{"compound": "YFe4As2 (yttrium iron arsenide)", "space_group": "P42/mnm", "method": "DFT (r2SCAN)", "mean net atomic charge of Y from Bader analysis [e]": 1.68, "mean net atomic charge of Fe from Bader analysis [e]": 0.21, "mean net atomic charge of As from Bader analysis [e]": -1.26}
{"compound": "intermetallic Sr2Ag3ZnSn4", "space_group": "P-4m2", "method": "DFT (r2SCAN)", "cell volume per atom [Å³/atom]": 25.2}
{"compound": "AgAuSe", "space_group": "Cmcm", "method": "hybrid DFT (HSE06)", "calculated bandgap [eV]": 1.15}
{"compound": "C6H18N2O6S2Zn", "space_group": "C2/c", "method": "r²SCAN+rVV10", "E_above_hull [meV per atom]": 134, "cohesive energy of the solid [eV/atom]": 4.08, "density [g/cm3]": 1.75}
{"compound": "Hf4AlC2 (hafnium aluminum carbide)", "space_group": "Cmcm", "method": "DFT (r2SCAN)", "ΔEf [eV/atom]": -0.74}
{"compound": "GdMg2MnH8 (gadolinium magnesium manganese hydride)", "space_group": "P-3m1", "method": "DFT (r2SCAN)", "average spin moment per Gd atom including induced moments [Bohr magnetons]": 7}
{"compound": "intermetallic Sc6Co2Au", "space_group": "Immm", "method": "DFT (r2SCAN)", "Fermi-level DOS projected onto Sc 3d orbitals (per eV per Sc atom)": 0.81, "Fermi-level DOS projected onto Co 3d orbitals (per eV per Co atom)": 0.52, "Fermi-level DOS projected onto Au 5d orbitals (per eV per Au atom)": 0.067}
{"compound": "CuCo2Cl6 (copper cobalt chloride)", "space_group": "C2/c", "method": "hybrid DFT (HSE06)", "calculated minimum direct band gap [eV]": 2.41}
{"compound": "intermetallic TiNiBi", "space_group": "Pmma", "method": "r²SCAN+rVV10", "lightness (L*)": 78, "CIELAB a* (+ red, − green)": 1, "CIELAB b*": -3, "colour coordinate C* (CIELAB)": 3}
{"compound": "K4La3CeTe8 (potassium lanthanum cerium telluride)", "space_group": "R-3m", "method": "r²SCAN+rVV10", "average electron effective mass [m_0]": 16.00}
{"compound": "C28H24Co2N6O12", "space_group": "P-1", "method": "r²SCAN+rVV10", "per-atom electron population of the occupied N(2p) states": 3.6, "normalized first moment of the occupied N 2p projected density of states about the VBM [eV]": -6.16, "per-atom electron population of the occupied H(1s) states": 0.6, "normalized first moment of the occupied H 1s projected density of states about the VBM [eV]": -6.97, "per-atom electron population of the occupied Co(3d) states": 7.3, "normalized first moment of the occupied Co 3d projected density of states about the VBM [eV]": -1.70}
{"compound": "intermetallic Nb5Ru6Zn", "space_group": "Cmmm", "method": "DFT (r2SCAN)", "bare plasma frequency ωpl [eV]": 3.50, "square root of the mean-square Fermi velocity [×10⁵ m/s]": 2.82, "ρ0 × λ [×10⁻¹⁶ Ω m²]": 12.9, "ωp,min [eV]": 3.27, "plasma frequency along the direction where it is highest [eV]": 3.79, "ρλ product along the best axis [×10⁻¹⁶ Ω m²]": 11.4}
{"compound": "intermetallic Ca2Ni3Cu", "space_group": "R-3m", "method": "DFT (r2SCAN)", "mean net atomic charge of Ca from Bader analysis [e]": 1.25, "mean net atomic charge of Ni from Bader analysis [e]": -0.66, "mean net atomic charge of Cu from Bader analysis [e]": -0.53}
{"compound": "CeBa2SbO6", "space_group": "C2/m", "method": "r²SCAN+U", "density [g/cm3]": 6.59}
{"compound": "Hg3Se2S", "space_group": "Cmc21", "method": "r²SCAN+rVV10", "Pugh's ratio B/G": 4.45, "longitudinal sound velocity vL [km/s]": 3.02, "shear wave velocity [km/s]": 1.26, "mean sound speed [km/s]": 1.42, "θD [K]": 140, "κL,min [W/m·K]": 0.34}
{"compound": "Rb2Li2ThO4 (rubidium lithium thorium oxide)", "space_group": "C2/m", "method": "DFT (r2SCAN)", "average electron effective mass [m_0]": 0.50}
{"compound": "FeNi12As3", "space_group": "P4/mmm", "method": "DFT (r2SCAN)", "Vzz at the Fe nucleus [×10²¹ V/m²]": 1.10, "electric field gradient asymmetry η at the iron nucleus": 0.00}
{"compound": "Fe2CoInN (iron cobalt indium nitride)", "space_group": "P4/mmm", "method": "DFT (r2SCAN)", "Vzz at the In nucleus [×10²¹ V/m²]": -0.58, "electric field gradient asymmetry η at the indium nucleus": 0.00, "In NQCC (absolute value) [MHz]": 10.8, "highest NQR transition frequency for In [MHz]": 1.79, "Vzz at the N nucleus [×10²¹ V/m²]": 1.27, "electric field gradient asymmetry η at the nitrogen nucleus": 0.00}
{"compound": "Zr2TiInN (zirconium titanium indium nitride)", "space_group": "P4/mmm", "method": "DFT (r2SCAN)", "minimum titanium–nitrogen bond distance d_min [Å]": 2.04, "minimum zirconium–nitrogen bond distance d_min [Å]": 2.29, "minimum zirconium–indium bond distance d_min [Å]": 3.07}
{"compound": "PbMgOsO6", "space_group": "P312", "method": "hybrid DFT (HSE06)", "calculated Eg^SOC [eV]": 0.00}
{"compound": "C38H34N6", "space_group": "P-1", "method": "r²SCAN+rVV10 shifted to the HSE06 gap", "calculated absorption threshold measured from the band-gap energy [eV]": 0.02, "absorption threshold for vertical transitions at α = 10 μm⁻¹ [eV]": 2.04, "ideal solar conversion efficiency of a 0.5 micron thick PV cell without phonon-assisted absorption [%]": 20.6}
{"compound": "intermetallic SrZrPd6", "space_group": "P4/mmm", "method": "DFT (r2SCAN)", "mean net atomic charge of Sr from Bader analysis [e]": 1.27, "mean net atomic charge of Zr from Bader analysis [e]": 1.83, "mean net atomic charge of Pd from Bader analysis [e]": -0.52}
{"compound": "intermetallic LaNi2Al", "space_group": "Pmma", "method": "DFT (r2SCAN)", "Re(ε) at 633 nm": -2.9, "imaginary part of the relative permittivity at 633 nm": 16}
{"compound": "ScMg2SnC (scandium magnesium tin carbide)", "space_group": "P4/mmm", "method": "DFT (r2SCAN)", "Mg NQCC (absolute value) [MHz]": 18.8, "highest NQR transition frequency for Mg [MHz]": 5.59, "Vzz at the Sn nucleus [×10²¹ V/m²]": 10.7, "electric field gradient asymmetry η at the tin nucleus": 0.00, "Vzz at the C nucleus [×10²¹ V/m²]": -1.85, "electric field gradient asymmetry η at the carbon nucleus": 0.00}